Calculations on an O atom (bonded to 2 Ga and 1 Zn; 3.08 Å from the defect) at an O vacancy holding two H (charge 0; as two H on metals; the missing O was bonded to 3 Zn; nearest metals Zn at 1.6 Å, Zn at 2.1 Å, Zn at 2.3 Å, Zn at 3.1 Å and In at 3.7 Å) in InGaZnO4 quenched into the amorphous state at 270 K ps⁻¹ with r2SCAN meta-GGA (remark: such values missed their lab check; a learned potential made the glass) yield a nuclear quadrupole coupling constant C_Q of ¹⁷O of 4.42 MHz and an asymmetry parameter of the nuclear quadrupole interaction of 0.49.
With LAK on r2SCAN geometries, we obtain for an O atom (bonded to 3 In and 1 Ga; 2.44 Å from the defect) at interstitial H (charge -1; as H on metal; nearest metals Zn at 1.7 Å, In at 1.8 Å, In at 2.4 Å, In at 3.1 Å and Zn at 3.6 Å) in In-Ga-Zn oxide (amorphous, 2:1:2 metal atomic ratio) (remark: such values missed their lab check; a learned potential made the glass; usually not the lowest form at this charge; the sign means little, as η is near 1) a nuclear quadrupole coupling constant C_Q of ¹⁷O of 3.31 MHz.
Calculations on an O atom (bonded to 3 In and 1 Zn; 3.10 Å from the defect) at interstitial H (charge +1; as a hydroxyl; nearest metals Zn at 2.2 Å, Zn at 2.4 Å, Zn at 2.5 Å, In at 2.6 Å and In at 2.7 Å) in amorphous In-Zn oxide (In:Zn = 1:1) with HSE06 on r2SCAN geometries (remark: such values missed their lab check; a learned potential made the glass; includes a lasting rearrangement of the glass) yield a nuclear quadrupole coupling constant C_Q of ¹⁷O of 3.23 MHz.
With LAK on r2SCAN geometries, we obtain for an O atom (bonded to 3 In and 1 Ga at 1.99 to 2.58 Å) in In-Ga-Zn oxide (amorphous, 2:2:1 metal atomic ratio) (pristine structure from quench run 5) (remark: such values missed their lab check; a learned potential made the glass) a nuclear quadrupole coupling constant C_Q of ¹⁷O of 3.10 MHz.
With LAK on r2SCAN geometries, we obtain for an O atom (bonded to 3 Ga; 3.95 Å from the defect) at interstitial H (charge +1; as a hydroxyl; nearest metals Ga at 2.5 Å, Ga at 2.6 Å, Ga at 2.6 Å, Ga at 3.2 Å and Ga at 3.3 Å) in Ga2O3 with an amorphous structure (remark: such values missed their lab check; a learned potential made the glass) a nuclear quadrupole coupling constant C_Q of ¹⁷O of 4.36 MHz.
With r2SCAN meta-GGA, we obtain for an O atom (bonded to 1 Ga and 3 Zn at 1.87 to 2.25 Å) in In-Ga-Zn oxide (amorphous, 1:3:6 metal atomic ratio) (pristine structure from quench run 3) (remark: such values missed their lab check; a learned potential made the glass) a nuclear quadrupole coupling constant C_Q of ¹⁷O of -4.39 MHz and an asymmetry parameter of the nuclear quadrupole interaction of 0.67.
Calculations on an O atom (bonded to 4 In at 2.16 to 2.41 Å) in In-Ga-Zn oxide (amorphous, 10:1:1 metal atomic ratio) (pristine structure from quench run 2) with r2SCAN with semicore states (remark: such values missed their lab check; a learned potential made the glass) yield a nuclear quadrupole coupling constant C_Q of ¹⁷O of -1.44 MHz.
With LAK on r2SCAN geometries, we obtain for an O atom (bonded to 3 In; 2.92 Å from the defect) (the lower in coupling of 2 such) at interstitial H (charge -1; as H on metal; nearest metals In at 1.8 Å, In at 2.6 Å, In at 2.7 Å, In at 3.0 Å and In at 3.1 Å) in amorphous In-Zn oxide (In:Zn = 5:1) (remark: such values missed their lab check; a learned potential made the glass; usually not the lowest form at this charge) a nuclear quadrupole coupling constant C_Q of ¹⁷O of -4.02 MHz.